Calculations on InCrO3 (R3c, No. 161) with HSE yield a band gap narrowing due to parallel spin alignment (HSE06) of 0.14 eV and a HSE06 energy gap of the FM spin configuration of 3.27 eV. With HSE, we obtain for cubic perovskite KMnF3 (Pm-3m, No. 221) a band gap narrowing due to parallel spin alignment (HSE06) of 1.35 eV and a HSE06 energy gap of the FM spin configuration of 3.75 eV. Calculations on MnBr2 (P-3m1, No. 164) with HSE yield a band gap narrowing due to parallel spin alignment (HSE06) of 0.42 eV and a HSE06 energy gap of the FM spin configuration of 3.94 eV. Calculations on FeF4 (P-421m) with HSE yield a band gap narrowing due to parallel spin alignment (HSE06) of 0.11 eV and a HSE06 energy gap of the FM spin configuration of 3.43 eV. With HSE, we obtain for Ni2(BO3)(NO3) (R32) a band gap narrowing due to parallel spin alignment (HSE06) of 0.56 eV and a HSE06 energy gap of the FM spin configuration of 2.52 eV. With HSE, we obtain for NiSO4 (Cmcm, No. 63) a band gap narrowing due to parallel spin alignment (HSE06) of 0.28 eV and a HSE06 energy gap of the FM spin configuration of 4.74 eV. With HSE, we obtain for FeGeF8 (C2/m, No. 12) a band gap narrowing due to parallel spin alignment (HSE06) of 0.65 eV and a HSE06 energy gap of the FM spin configuration of 2.59 eV. Calculations on Ca3MnS4 (Cmmm, No. 65) with HSE yield a band gap narrowing due to parallel spin alignment (HSE06) of 0.35 eV and a HSE06 energy gap of the FM spin configuration of 2.81 eV. Calculations on YCrN2 (R-3m, No. 166) with HSE yield a band gap narrowing due to parallel spin alignment (HSE06) of 1.73 eV and a HSE06 energy gap of the FM spin configuration of 0.47 eV. With HSE, we obtain for K2NiF4-type Sr2MnO4 a band gap narrowing due to parallel spin alignment (HSE06) of 1.27 eV and a HSE06 energy gap of the FM spin configuration of 1.18 eV. Calculations on Cs2NaMnF6 (I4/mmm, No. 139) with HSE yield a band gap narrowing due to parallel spin alignment (HSE06) of 0.05 eV and a HSE06 energy gap of the FM spin configuration of 3.56 eV. Calculations on KNa2FeF6 (C2/m, No. 12) with HSE yield a band gap narrowing due to parallel spin alignment (HSE06) of 0.13 eV and a HSE06 energy gap of the FM spin configuration of 3.87 eV. Calculations on NaFeO2 (Fd-3m) with HSE yield a band gap narrowing due to parallel spin alignment (HSE06) of 0.36 eV and a HSE06 energy gap of the FM spin configuration of 2.51 eV. Calculations on RbCrO2 (R-3m, No. 166) with HSE yield a band gap narrowing due to parallel spin alignment (HSE06) of 0.50 eV and a HSE06 energy gap of the FM spin configuration of 3.71 eV. Calculations on Tl2MnF6 (Fm-3m, No. 225) with HSE yield a band gap narrowing due to parallel spin alignment (HSE06) of 0.16 eV and a HSE06 energy gap of the FM spin configuration of 3.62 eV. Calculations on ScVO3 (Cc) with HSE yield a band gap narrowing due to parallel spin alignment (HSE06) of 0.42 eV and a HSE06 energy gap of the FM spin configuration of 2.42 eV. With HSE, we obtain for CdCr2SeS3 (Imm2) a band gap narrowing due to parallel spin alignment (HSE06) of 0.32 eV and a HSE06 energy gap of the FM spin configuration of 1.72 eV. With HSE, we obtain for Ra2CrF6 (I4/mmm, No. 139) a band gap narrowing due to parallel spin alignment (HSE06) of 0.04 eV and a HSE06 energy gap of the FM spin configuration of 1.90 eV. With HSE, we obtain for MgFeO2 (I41/a, No. 88) a band gap narrowing due to parallel spin alignment (HSE06) of 0.70 eV and a HSE06 energy gap of the FM spin configuration of 2.30 eV. With HSE, we obtain for K2Cr3SbO8 (P-1, No. 2) a band gap narrowing due to parallel spin alignment (HSE06) of 0.42 eV and a HSE06 energy gap of the FM spin configuration of 3.84 eV. With HSE, we obtain for perovskite YMnO3 a band gap narrowing due to parallel spin alignment (HSE06) of 0.79 eV and a HSE06 energy gap of the FM spin configuration of 1.91 eV. With HSE, we obtain for Mn4SiO4(TeO3)Br2 (P21/m, No. 11) a band gap narrowing due to parallel spin alignment (HSE06) of 0.19 eV and a HSE06 energy gap of the FM spin configuration of 3.55 eV. With HSE, we obtain for ZnFe2F8 (C2/m, No. 12) a band gap narrowing due to parallel spin alignment (HSE06) of 0.51 eV and a HSE06 energy gap of the FM spin configuration of 3.95 eV. Calculations on Rb2MnGeCl6 (Fm-3m, No. 225) with HSE yield a band gap narrowing due to parallel spin alignment (HSE06) of 0.63 eV and a HSE06 energy gap of the FM spin configuration of 2.84 eV.